* IrYGe2 (001) (Immm, #71): r²SCAN adsorption energy of whole CH4 in r2SCAN -0.26 eV